| Formula | Space group | Case | Theory | Remark | Result |
|---|---|---|---|---|---|
| trigonal GeSi$_{5}$ | P3m1 | ε$_{biax}$ = +2.25% in the (0001) plane | optB88-vdW | - | strain energy E$_{s}$ 12.81 meV/atom; average of the two in-plane principal stresses (tension taken as positive) 4.180 GPa |
| monoclinic Ga$_{8}$P$_{3}$As$_{3}$Sb$_{2}$ | Pm | under +1.8% shear between [001] and [010] | GFN1-xTB (tight binding) | - | strain energy E$_{s}$ 0.554 meV/atom; τ 0.403 GPa |
| CoFe3 | P4/mmm | +0.75% biaxial strain in the (001) plane | MACE-MPA-0 (machine-learned potential) | - | strain energy E$_{s}$ 1.275 meV/atom; average of the two in-plane principal stresses (tension taken as positive) 2.322 GPa |
| ZrSnSe$_{4}$ | - | sheet, ε$_{biax}$ = +3% in plane | r²SCAN | - | strain energy E$_{s}$ 17.41 meV/atom; avg. in-plane σ$_{2D}$ (tension > 0) 2.045 N/m |
| cubic Ba$_{2}$ZrTiO$_{6}$ | Fm$\bar{3}$m | ε$_{biax}$ = +1% in the (001) plane | SCAN | - | strain energy E$_{s}$ 2.821 meV/atom; average of the two in-plane principal stresses (tension taken as positive) 3.366 GPa |
| monoclinic Y$_{2}$C$_{2}$N$_{4}$O | C2/c | ε$_{biax}$ = +1% in the (001) plane | MACE-MPA-0 (machine-learned potential) | - | strain energy E$_{s}$ 1.645 meV/atom; average of the two in-plane principal stresses (tension taken as positive) 2.058 GPa |
| tetragonal WSi$_{2}$ | - | under biaxial strain of -2.4% in the (001) plane, other dimensions fixed | MACE-MPA-0 (machine-learned potential) | - | strain energy E$_{s}$ 38.18 meV/atom; average of the two in-plane principal stresses (tension taken as positive) -19.74 GPa |
| BN | - | sheet, +1.2% uniaxial strain along a shortest lattice vector | GGA-PBEsol | doubtful: it includes the strain energy of another functional's geometry | strain energy E$_{s}$ 5.023 meV/atom |
| TaS2 | - | sheet, -1.6% biaxial strain in its plane | CHGNet 0.3.0 (machine-learned potential) | - | strain energy E$_{s}$ 5.157 meV/atom; avg. in-plane σ$_{2D}$ (tension > 0) -1.640 N/m |
| tetragonal HfO$_{2}$ | P4$_{2}$/nmc | ε$_{biax}$ = -2% in the (001) plane | GGA-PBE | - | strain energy E$_{s}$ 16.40 meV/atom; average of the two in-plane principal stresses (tension taken as positive) -12.22 GPa |
| orthorhombic TiSiO$_{4}$ | Cmmm | -1.5% [100] uniaxial strain | RPBE | - | strain energy E$_{s}$ 2.686 meV/atom; longitudinal stress in uniaxial tension (+) or compression (−) -5.868 GPa |
| tetragonal KLaNb$_{2}$O$_{6}$ | P4/mmm | under biaxial strain of +1% in the (100) plane, other dimensions fixed | MACE-MPA-0 (machine-learned potential) | - | strain energy E$_{s}$ 3.440 meV/atom; average of the two in-plane principal stresses (tension taken as positive) 3.968 GPa |
| monoclinic Hf$_{2}$ZrTiN$_{4}$ | P2/m | ε$_{biax}$ = +2% in the (100) plane | MACE-MPA-0 (machine-learned potential) | - | strain energy E$_{s}$ 12.53 meV/atom; average of the two in-plane principal stresses (tension taken as positive) 8.706 GPa |
| hexagonal SiGe | P6$_{3}$mc | under +1.5% shear between [11$\bar{2}$0] and [1$\bar{1}$00] | PET-OMat-S (machine-learned potential) | - | strain energy E$_{s}$ 0.756 meV/atom; τ 0.750 GPa |
| monoclinic SnGeSi | Cm | ε$_{biax}$ = +2.4% in the (100) plane | PET-OMat-S (machine-learned potential) | - | strain energy E$_{s}$ 9.382 meV/atom; average of the two in-plane principal stresses (tension taken as positive) 2.338 GPa |
| W$_{3}$S$_{4}$Se$_{2}$ | - | sheet, uniaxial strain of +1.5% parallel to the shortest primitive vector | PET-OMAD-S (machine-learned potential) | - | strain energy E$_{s}$ 2.791 meV/atom; in-plane uniaxial stress (+ tensile, − compressive) 1.940 N/m |